Relaxed structures from a DFT study of interstitial Mn at the 90° Shockley partial in Si (Fd-3m)

They can include metastable forms and reference structures, such as a clean host or a free molecule. Learned potentials proposed many of the starting structures, and made any amorphous part.

The defect in the dipole's cell (MnSi576, charge +1, net moment 2 μB), relaxed in r2SCAN:
577
Lattice="18.8433 -18.9121 -0.0004 21.0148 18.9121 -0.0003 0 0 15.3992" pbc="T T T"
Si 16.46 -12.984 0.043
Si 23.083 -12.993 0.045
Si 18.675 -12.201 0.038
Si 25.257 -12.162 0.039
Si 11.93 -9.846 0.028
Si 7.475 -6.655 0.049
Si 9.705 -5.787 0.045
Si 31.781 -2.841 0.025
Si 30.75 3.376 0.039
Si 30.725 5.796 0.031
Si 32.955 6.668 0.04
Si 26.256 9.059 0.003
Si 28.495 9.858 0.03
Si 15.169 12.173 0.027
Si 21.754 12.211 0.034
Si 17.343 13.003 0.033
Si 23.969 12.998 0.045
Si 21.01 -16.152 0.097
Si 16.564 -15.344 0.081
Si 9.695 -3.371 0.067
Si 5.068 -2.749 0.105
Si 35.368 2.768 0.088
Si 8.648 2.897 0.129
Si 4.343 3.567 0.1
Si 17.243 15.355 0.078
Si 23.871 15.358 0.086
Si 19.421 16.165 0.088
Si 31.533 -0.488 0.214
Si 37.964 -0.389 0.176
Si 2.487 0.404 0.185
Si 35.711 0.414 0.218
Si 4.742 -0.393 0.256
Si 9.092 0.619 0.532
Si 11.361 0.629 1.425
Si 15.74 -0.395 1.696
Si 24.629 0.413 1.746
Si 26.38 -3.635 1.823
Si 13.146 -3.473 1.825
Si 19.887 -3.545 1.837
Si 28.58 -2.937 1.842
Si 15.445 -2.74 1.823
Si 22.121 -2.739 1.835
Si 28.804 -0.597 1.782
Si 22.38 -0.389 1.782
Si 18 0.396 1.763
Si 18.283 2.745 1.82
Si 24.962 2.755 1.839
Si 11.777 2.91 1.786
Si 27.263 3.491 1.846
Si 13.991 3.596 1.805
Si 20.518 3.551 1.837
Si 14.054 5.934 1.845
Si 21.936 -9.854 1.921
Si 15.292 -9.837 1.927
Si 28.516 -9.803 1.873
Si 17.523 -9.055 1.918
Si 24.131 -9.055 1.914
Si 30.743 -6.808 1.895
Si 17.552 -6.693 1.879
Si 24.136 -6.717 1.877
Si 26.339 -5.962 1.865
Si 32.902 -5.954 1.941
Si 13.083 -5.853 1.879
Si 19.784 -5.903 1.874
Si 20.63 5.91 1.871
Si 27.337 5.87 1.89
Si 16.259 6.704 1.866
Si 22.863 6.701 1.883
Si 9.685 6.793 1.864
Si 16.281 9.049 1.903
Si 22.898 9.064 1.918
Si 11.903 9.79 1.873
Si 25.13 9.848 1.931
Si 18.477 9.855 1.914
Si 17.698 -16.141 2.014
Si 19.895 -15.35 2.013
Si 13.092 -13.012 1.973
Si 19.785 -12.997 1.969
Si 15.32 -12.207 1.961
Si 21.982 -12.206 1.964
Si 10.814 -9.024 1.955
Si 10.826 -6.62 1.958
Si 6.319 -5.887 1.979
Si 32.809 -3.611 1.994
Si 6.246 -3.514 2.016
Si 34.961 -2.75 1.994
Si 8.466 -2.649 2.027
Si 31.954 2.681 2.007
Si 5.44 2.767 2.035
Si 34.184 3.53 2.002
Si 7.568 3.658 2.042
Si 7.507 5.989 1.971
Si 29.6 6.626 1.95
Si 29.611 9.033 1.954
Si 18.441 12.209 1.952
Si 25.107 12.218 1.965
Si 20.639 13.003 1.963
Si 20.534 15.358 2.005
Si 22.732 16.151 2.017
Si 1.419 -0.4 2.103
Si 34.578 -0.408 2.133
Si 39.027 0.412 2.094
Si 5.81 0.42 2.205
Si 32.253 0.327 2.273
Si 8.089 -0.312 2.39
Si 12.375 -0.304 3.421
Si 14.668 0.406 3.596
Si 12.024 -2.646 3.742
Si 19.069 -0.399 3.699
Si 25.632 -0.408 3.675
Si 21.319 0.411 3.715
Si 27.869 0.377 3.661
Si 14.997 2.75 3.723
Si 17.219 3.539 3.749
Si 10.774 3.757 3.736
Si 18.633 -9.845 3.848
Si 25.22 -9.831 3.844
Si 20.847 -9.054 3.842
Si 27.417 -9.06 3.802
Si 14.167 -9.047 3.848
Si 14.194 -6.667 3.809
Si 20.871 -6.697 3.805
Si 27.413 -6.742 3.791
Si 29.631 -6.067 3.794
Si 16.448 -5.902 3.799
Si 23.084 -5.898 3.8
Si 29.642 -3.764 3.765
Si 16.545 -3.539 3.756
Si 23.179 -3.543 3.764
Si 18.805 -2.751 3.759
Si 25.4 -2.761 3.751
Si 28.374 2.701 3.782
Si 21.602 2.761 3.761
Si 23.863 3.552 3.77
Si 17.324 5.896 3.786
Si 23.969 5.914 3.806
Si 10.78 6.062 3.777
Si 13 6.735 3.776
Si 19.538 6.699 3.8
Si 26.223 6.679 3.821
Si 13.003 9.054 3.801
Si 19.571 9.058 3.834
Si 15.193 9.847 3.824
Si 21.786 9.85 3.847
Si 21.011 -16.153 3.945
Si 16.555 -15.349 3.929
Si 16.454 -12.989 3.892
Si 23.083 -12.995 3.895
Si 18.67 -12.204 3.887
Si 25.255 -12.164 3.89
Si 11.928 -9.847 3.879
Si 7.476 -6.656 3.898
Si 9.705 -5.787 3.895
Si 9.695 -3.371 3.916
Si 35.356 2.76 3.936
Si 30.725 3.386 3.91
Si 4.343 3.566 3.949
Si 30.715 5.802 3.891
Si 32.949 6.666 3.894
Si 26.255 9.059 3.853
Si 28.495 9.857 3.879
Si 15.159 12.186 3.864
Si 21.755 12.21 3.882
Si 17.336 13.007 3.877
Si 23.97 12.997 3.894
Si 17.222 15.359 3.917
Si 23.873 15.356 3.934
Si 19.406 16.163 3.926
Si 31.755 -2.868 3.952
Si 5.069 -2.749 3.953
Si 37.928 -0.394 4.004
Si 2.492 0.403 4.031
Si 35.656 0.399 4.047
Si 8.649 2.896 3.979
Si 4.746 -0.393 4.105
Si 31.266 -0.596 4.301
Si 9.095 0.618 4.381
Si 11.362 0.629 5.275
Si 29.045 -0.623 5.367
Si 15.741 -0.395 5.549
Si 22.375 -0.388 5.645
Si 18.002 0.396 5.62
Si 24.62 0.413 5.625
Si 11.777 2.911 5.636
Si 28.519 -9.803 5.723
Si 30.735 -6.793 5.724
Si 17.553 -6.692 5.729
Si 24.154 -6.7 5.728
Si 13.083 -5.852 5.729
Si 19.784 -5.903 5.725
Si 26.359 -5.933 5.71
Si 26.417 -3.596 5.681
Si 13.146 -3.472 5.675
Si 19.89 -3.544 5.689
Si 28.63 -2.911 5.663
Si 15.445 -2.74 5.674
Si 22.124 -2.739 5.688
Si 18.284 2.745 5.672
Si 24.959 2.757 5.694
Si 27.257 3.505 5.717
Si 13.991 3.597 5.657
Si 20.52 3.551 5.69
Si 14.053 5.935 5.698
Si 20.63 5.91 5.722
Si 27.333 5.88 5.749
Si 16.258 6.707 5.711
Si 22.863 6.7 5.736
Si 9.686 6.794 5.714
Si 16.279 9.052 5.744
Si 11.901 9.804 5.722
Si 13.092 -13.013 5.823
Si 19.787 -12.994 5.817
Si 15.32 -12.207 5.811
Si 21.984 -12.201 5.813
Si 15.292 -9.837 5.777
Si 21.943 -9.847 5.771
Si 17.524 -9.055 5.768
Si 10.814 -9.022 5.806
Si 24.138 -9.043 5.764
Si 10.826 -6.618 5.809
Si 32.91 -5.976 5.799
Si 6.319 -5.888 5.828
Si 7.508 5.989 5.821
Si 29.595 6.634 5.808
Si 29.609 9.038 5.807
Si 22.899 9.063 5.769
Si 25.131 9.846 5.783
Si 18.476 9.855 5.76
Si 18.44 12.209 5.796
Si 25.108 12.217 5.815
Si 20.638 13.003 5.809
Si 20.53 15.358 5.845
Si 17.698 -16.142 5.858
Si 19.895 -15.349 5.86
Si 32.853 -3.643 5.856
Si 6.246 -3.516 5.865
Si 34.984 -2.756 5.859
Si 8.467 -2.65 5.877
Si 1.412 -0.401 5.938
Si 39.017 0.409 5.919
Si 31.959 2.666 5.861
Si 5.442 2.767 5.884
Si 34.183 3.527 5.851
Si 7.569 3.658 5.891
Si 22.729 16.151 5.86
Si 34.609 -0.411 6.006
Si 5.815 0.421 6.052
Si 8.092 -0.312 6.239
Si 32.32 0.319 6.16
Si 12.372 -0.304 7.271
Si 28.049 0.317 7.362
Si 14.665 0.407 7.447
Si 25.752 -0.398 7.494
Si 27.419 -9.053 7.649
Si 27.421 -6.733 7.636
Si 29.638 -6.055 7.636
Si 16.449 -5.901 7.649
Si 23.094 -5.888 7.648
Si 29.649 -3.751 7.607
Si 16.547 -3.538 7.606
Si 23.197 -3.532 7.614
Si 18.807 -2.75 7.61
Si 25.418 -2.74 7.598
Si 12.022 -2.645 7.591
Si 19.073 -0.399 7.557
Si 21.326 0.41 7.578
Si 14.997 2.75 7.573
Si 28.402 2.664 7.617
Si 21.605 2.761 7.615
Si 17.218 3.542 7.598
Si 23.867 3.55 7.628
Si 10.774 3.757 7.587
Si 17.323 5.899 7.634
Si 10.78 6.061 7.627
Si 12.997 6.742 7.627
Si 19.538 6.7 7.649
Si 13 9.063 7.649
Si 16.461 -12.985 7.74
Si 23.084 -12.993 7.744
Si 18.675 -12.199 7.736
Si 25.256 -12.161 7.739
Si 11.93 -9.844 7.729
Si 18.638 -9.84 7.698
Si 25.223 -9.828 7.692
Si 14.169 -9.045 7.698
Si 20.852 -9.048 7.691
Si 7.474 -6.654 7.75
Si 14.195 -6.665 7.659
Si 20.88 -6.691 7.654
Si 9.704 -5.786 7.745
Si 30.722 5.804 7.741
Si 23.969 5.913 7.66
Si 26.223 6.681 7.68
Si 32.953 6.67 7.743
Si 19.571 9.058 7.682
Si 26.255 9.061 7.708
Si 15.199 9.832 7.675
Si 21.786 9.851 7.696
Si 28.494 9.86 7.732
Si 15.172 12.164 7.712
Si 21.754 12.21 7.73
Si 17.344 13 7.727
Si 23.97 12.997 7.743
Si 21.012 -16.152 7.792
Si 16.564 -15.344 7.776
Si 9.694 -3.371 7.767
Si 31.778 -2.886 7.796
Si 5.067 -2.75 7.8
Si 35.369 2.764 7.783
Si 8.648 2.896 7.829
Si 30.735 3.39 7.754
Si 4.344 3.567 7.797
Si 17.252 15.351 7.769
Si 23.87 15.356 7.78
Si 19.426 16.161 7.779
Si 4.747 -0.393 7.947
Si 37.965 -0.392 7.851
Si 2.494 0.404 7.867
Si 35.714 0.409 7.888
Si 31.337 -0.606 8.172
Si 9.091 0.618 8.232
Si 11.358 0.628 9.126
Si 29.097 -0.607 9.21
Si 15.737 -0.395 9.398
Si 26.437 -3.583 9.526
Si 13.145 -3.472 9.525
Si 19.897 -3.539 9.538
Si 28.652 -2.888 9.509
Si 15.444 -2.74 9.523
Si 22.134 -2.734 9.534
Si 22.429 -0.387 9.488
Si 17.997 0.399 9.468
Si 24.704 0.401 9.455
Si 18.282 2.748 9.522
Si 24.981 2.749 9.543
Si 11.776 2.909 9.486
Si 13.99 3.597 9.505
Si 20.518 3.553 9.54
Si 14.053 5.935 9.545
Si 15.297 -9.832 9.626
Si 21.947 -9.843 9.62
Si 28.519 -9.799 9.57
Si 17.528 -9.05 9.617
Si 24.143 -9.037 9.612
Si 30.735 -6.777 9.573
Si 17.558 -6.688 9.578
Si 24.162 -6.693 9.576
Si 32.924 -5.995 9.642
Si 13.082 -5.852 9.579
Si 19.79 -5.898 9.573
Si 26.367 -5.922 9.555
Si 27.283 3.477 9.555
Si 20.629 5.912 9.572
Si 27.344 5.86 9.596
Si 16.259 6.704 9.564
Si 22.862 6.702 9.587
Si 9.686 6.797 9.563
Si 16.283 9.047 9.598
Si 22.897 9.065 9.619
Si 11.899 9.816 9.574
Si 25.128 9.849 9.635
Si 18.479 9.852 9.611
Si 18.446 12.205 9.646
Si 17.707 -16.137 9.706
Si 19.902 -15.345 9.709
Si 13.102 -13.005 9.671
Si 19.792 -12.99 9.666
Si 15.327 -12.201 9.66
Si 21.988 -12.197 9.662
Si 10.815 -9.022 9.655
Si 10.825 -6.618 9.658
Si 6.317 -5.886 9.679
Si 32.885 -3.67 9.685
Si 6.243 -3.514 9.715
Si 35.006 -2.761 9.701
Si 8.464 -2.649 9.727
Si 31.98 2.674 9.7
Si 5.439 2.767 9.734
Si 34.198 3.537 9.698
Si 7.567 3.659 9.74
Si 7.508 5.991 9.67
Si 29.6 6.634 9.656
Si 29.611 9.038 9.656
Si 25.105 12.219 9.666
Si 20.643 13.001 9.66
Si 20.541 15.356 9.698
Si 22.737 16.151 9.712
Si 1.436 -0.399 9.784
Si 34.681 -0.407 9.834
Si 39.057 0.417 9.759
Si 5.805 0.42 9.902
Si 32.422 0.339 9.97
Si 8.085 -0.312 10.089
Si 12.37 -0.304 11.121
Si 28.106 0.302 11.26
Si 14.662 0.407 11.296
Si 25.422 -2.739 11.441
Si 12.021 -2.646 11.441
Si 19.081 -0.398 11.396
Si 25.788 -0.401 11.367
Si 21.338 0.409 11.407
Si 14.995 2.75 11.422
Si 17.217 3.542 11.449
Si 10.773 3.757 11.436
Si 18.641 -9.837 11.547
Si 25.226 -9.824 11.541
Si 14.171 -9.043 11.547
Si 20.855 -9.047 11.54
Si 27.423 -9.047 11.497
Si 14.196 -6.663 11.508
Si 20.882 -6.689 11.502
Si 27.424 -6.725 11.482
Si 29.636 -6.024 11.488
Si 16.45 -5.899 11.497
Si 23.096 -5.887 11.496
Si 29.676 -3.708 11.458
Si 16.547 -3.537 11.454
Si 23.199 -3.531 11.462
Si 18.808 -2.749 11.456
Si 28.422 2.66 11.477
Si 21.609 2.76 11.46
Si 23.873 3.546 11.47
Si 17.322 5.899 11.487
Si 23.972 5.91 11.506
Si 10.78 6.062 11.475
Si 12.998 6.74 11.475
Si 19.537 6.701 11.5
Si 26.228 6.672 11.522
Si 13.003 9.061 11.493
Si 19.571 9.059 11.535
Si 15.201 9.83 11.528
Si 21.785 9.852 11.548
Si 21.011 -16.151 11.645
Si 16.575 -15.337 11.625
Si 16.467 -12.979 11.589
Si 23.085 -12.991 11.594
Si 18.68 -12.196 11.586
Si 25.257 -12.158 11.588
Si 11.933 -9.842 11.578
Si 7.473 -6.654 11.599
Si 9.704 -5.787 11.595
Si 9.693 -3.371 11.616
Si 31.829 -2.898 11.614
Si 35.383 2.771 11.628
Si 30.75 3.392 11.595
Si 4.343 3.568 11.648
Si 30.729 5.806 11.586
Si 32.959 6.673 11.591
Si 26.256 9.055 11.555
Si 28.494 9.859 11.581
Si 15.178 12.162 11.564
Si 21.754 12.212 11.583
Si 17.351 12.996 11.577
Si 23.969 12.999 11.595
Si 17.256 15.347 11.619
Si 23.871 15.359 11.635
Si 19.432 16.161 11.629
Si 5.067 -2.748 11.654
Si 38.012 -0.388 11.687
Si 2.486 0.404 11.73
Si 35.788 0.422 11.707
Si 8.647 2.896 11.678
Si 4.741 -0.392 11.805
Si 31.485 -0.604 11.93
Si 9.089 0.618 12.081
Si 29.326 -0.63 13.023
Si 11.357 0.628 12.975
Si 15.74 -0.395 13.244
Si 22.409 -0.388 13.33
Si 18.001 0.397 13.311
Si 24.673 0.403 13.29
Si 11.775 2.91 13.335
Si 28.519 -9.8 13.417
Si 30.746 -6.786 13.402
Si 17.557 -6.688 13.427
Si 24.151 -6.703 13.427
Si 13.083 -5.852 13.428
Si 19.788 -5.899 13.421
Si 26.355 -5.938 13.402
Si 26.401 -3.603 13.379
Si 13.145 -3.472 13.374
Si 19.893 -3.541 13.385
Si 28.606 -2.91 13.365
Si 15.445 -2.74 13.372
Si 22.128 -2.736 13.38
Si 18.283 2.746 13.37
Si 24.976 2.748 13.392
Si 27.28 3.476 13.403
Si 13.989 3.596 13.355
Si 20.519 3.552 13.386
Si 14.053 5.935 13.394
Si 20.63 5.911 13.421
Si 27.343 5.86 13.444
Si 16.258 6.705 13.416
Si 22.863 6.701 13.433
Si 9.686 6.796 13.412
Si 11.903 9.806 13.418
Si 13.11 -12.996 13.519
Si 19.788 -12.993 13.518
Si 15.334 -12.195 13.509
Si 21.985 -12.201 13.513
Si 15.299 -9.828 13.476
Si 21.942 -9.848 13.47
Si 10.815 -9.023 13.504
Si 17.529 -9.049 13.467
Si 24.138 -9.045 13.462
Si 10.826 -6.619 13.508
Si 32.93 -5.992 13.496
Si 6.318 -5.886 13.529
Si 32.876 -3.665 13.531
Si 32.004 2.689 13.532
Si 34.214 3.551 13.545
Si 7.508 5.991 13.519
Si 29.6 6.631 13.501
Si 16.281 9.05 13.453
Si 29.611 9.036 13.505
Si 22.898 9.064 13.468
Si 25.13 9.847 13.481
Si 18.478 9.854 13.464
Si 18.443 12.208 13.502
Si 25.106 12.219 13.515
Si 20.64 13.004 13.514
Si 17.701 -16.139 13.561
Si 19.898 -15.348 13.562
Si 6.244 -3.514 13.566
Si 35.009 -2.761 13.551
Si 8.465 -2.649 13.577
Si 34.784 -0.398 13.647
Si 39.029 0.413 13.637
Si 5.44 2.768 13.584
Si 7.568 3.659 13.591
Si 20.536 15.36 13.555
Si 22.733 16.153 13.567
Si 1.419 -0.398 13.651
Si 32.579 0.377 13.712
Si 5.807 0.421 13.755
Si 8.086 -0.312 13.94
Si 12.373 -0.304 14.969
Si 27.971 0.328 15.125
Si 14.666 0.406 15.144
Mn 29.509 -1.472 15.218
Si 19.073 -0.399 15.243
Si 25.704 -0.409 15.216
Si 27.422 -9.06 15.347
Si 27.4 -6.738 15.335
Si 29.644 -6.132 15.347
Si 16.449 -5.901 15.347
Si 23.086 -5.895 15.346
Si 29.639 -3.837 15.316
Si 16.546 -3.538 15.304
Si 23.179 -3.54 15.311
Si 18.807 -2.75 15.305
Si 25.397 -2.755 15.299
Si 12.023 -2.646 15.291
Si 21.325 0.41 15.253
Si 14.997 2.749 15.271
Si 28.413 2.659 15.328
Si 21.604 2.76 15.308
Si 17.218 3.54 15.297
Si 23.865 3.55 15.315
Si 10.774 3.757 15.286
Si 17.324 5.897 15.336
Si 10.78 6.062 15.325
Si 12.998 6.739 15.324
Si 19.538 6.7 15.349
Si 13.003 9.059 15.344
Si 18.636 -9.841 15.397
Si 25.221 -9.829 15.392
Si 20.849 -9.052 15.39
Si 14.169 -9.046 15.397
Si 14.195 -6.665 15.358
Si 20.873 -6.694 15.352
Si 23.97 5.913 15.354
Si 26.225 6.678 15.367
Si 19.571 9.059 15.385
Si 15.198 9.837 15.383
Si 21.786 9.851 15.397
